monoclinic Mo5 Ni2 Ru3 (Cm) by BEEF-vdW (remark: doubtful: it includes the strain energy of another functional's geometry) -> formation energy 0.11 eV atom⁻¹
cubic H6 Mg2 Ru1 (Fm-3m), pressurized to 12 GPa by WC -> volume 7.0 Å3/atom